Calculated properties

compound & system & theory & remark & result \\
\hline
heavily thallium-doped SiGe (F-43m, 1.5×10²¹ dopant atoms/cm³ on 6.25% of the germanium sites) & ordered alloy, periodic array of neutral dopants, at the undoped r2SCAN lattice, no spin-orbit coupling & HSE06 on r2SCAN geometries & not checked against measurements & conduction band energy at the L point with respect to the CBM in the pristine host 0.426 eV; doping-induced shift of the L valley relative to the conduction band edge 0.040 eV \\
F-43m GaAs containing 6.9×10²⁰ cm⁻³ of C_Ga defects (3.12% of Ga sites) & periodic array of neutral dopants, at the undoped r2SCAN lattice, no spin-orbit coupling & r2SCAN & not checked against measurements; its carriers are neither clearly free nor bound & conduction band energy at the L point with respect to the CBM in the pristine host 0.409 eV \\
SiGe (F-43m) with Sn on 6.25% of the Si sites (1.5×10²¹ cm⁻³) & ordered alloy, periodic array of neutral dopants, at the undoped r2SCAN lattice, no spin-orbit coupling & HSE06 on r2SCAN geometries & not checked against measurements & conduction band energy at the L point with respect to the CBM in the pristine host 0.426 eV; doping-induced shift of the L valley relative to the conduction band edge 0.042 eV \\
SiGe (F-43m) with C on 6.25% of the Ge sites (1.5×10²¹ cm⁻³) & ordered alloy, periodic array of neutral dopants, at the undoped r2SCAN lattice, no spin-orbit coupling & HSE06 on r2SCAN geometries & not checked against measurements & conduction band energy at the L point with respect to the CBM in the pristine host 0.426 eV \\
F-43m GaAs containing 3.4×10²⁰ cm⁻³ of Bi_As defects (1.56% of As sites) & periodic array of neutral dopants, at the undoped r2SCAN lattice, no spin-orbit coupling & TASK on r2SCAN geometries & not checked against measurements & conduction band energy at the L point with respect to the CBM in the pristine host 0.338 eV; doping-induced shift of the L valley relative to the conduction band edge -0.001 eV \\
GaAs (F-43m) with Zn on 3.7% of the Ga sites (8.1×10²⁰ cm⁻³) & periodic array of neutral dopants, at the undoped r2SCAN lattice, no spin-orbit coupling & r2SCAN & not checked against measurements & conduction band energy at the L point with respect to the CBM in the pristine host 0.410 eV; doping-induced shift of the L valley relative to the conduction band edge 0.003 eV \\
SiGe (F-43m) with B on 6.25% of the Si sites (1.5×10²¹ cm⁻³) & ordered alloy, periodic array of neutral dopants, at the undoped r2SCAN lattice, no spin-orbit coupling & TASK on r2SCAN geometries & not checked against measurements & conduction band energy at the L point with respect to the CBM in the pristine host 0.541 eV; doping-induced shift of the L valley relative to the conduction band edge -0.061 eV \\
GaAs (F-43m) with Te on 3.7% of the As sites (8.1×10²⁰ cm⁻³) & periodic array of neutral dopants, at the undoped r2SCAN lattice, no spin-orbit coupling & HSE06 on r2SCAN geometries & not checked against measurements & conduction band energy at the L point with respect to the CBM in the pristine host 0.405 eV; doping-induced shift of the L valley relative to the conduction band edge -0.015 eV \\
F-43m GaAs containing 8.1×10²⁰ cm⁻³ of Si_As defects (3.7% of As sites) & periodic array of neutral dopants, at the undoped r2SCAN lattice, no spin-orbit coupling & LAK on r2SCAN geometries & not checked against measurements & conduction band energy at the L point with respect to the CBM in the pristine host 0.272 eV; doping-induced shift of the L valley relative to the conduction band edge -0.016 eV \\
F-43m SiGe containing 3.7×10²⁰ cm⁻³ of In_Ge defects (1.56% of Ge sites) & ordered alloy, periodic array of neutral dopants, at the undoped r2SCAN lattice, no spin-orbit coupling & LAK on r2SCAN geometries & not checked against measurements & conduction band energy at the L point with respect to the CBM in the pristine host 0.451 eV; doping-induced shift of the L valley relative to the conduction band edge -0.004 eV \\
F-43m SiGe containing 7.3×10²⁰ cm⁻³ of In_Ge defects (3.12% of Ge sites) & ordered alloy, periodic array of neutral dopants, at the undoped r2SCAN lattice, no spin-orbit coupling & LAK on r2SCAN geometries & not checked against measurements & conduction band energy at the L point with respect to the CBM in the pristine host 0.451 eV; doping-induced shift of the L valley relative to the conduction band edge 0.018 eV \\
F-43m GaAs containing 3.4×10²⁰ cm⁻³ of C_Ga defects (1.56% of Ga sites) & periodic array of neutral dopants, at the undoped r2SCAN lattice, no spin-orbit coupling & LAK on r2SCAN geometries & not checked against measurements & conduction band energy at the L point with respect to the CBM in the pristine host 0.271 eV \\
heavily lead-doped SiGe (F-43m, 1.5×10²¹ dopant atoms/cm³ on 6.25% of the silicon sites) & ordered alloy, periodic array of neutral dopants, at the undoped r2SCAN lattice, no spin-orbit coupling & TASK on r2SCAN geometries & not checked against measurements & conduction band energy at the L point with respect to the CBM in the pristine host 0.541 eV; doping-induced shift of the L valley relative to the conduction band edge -0.015 eV \\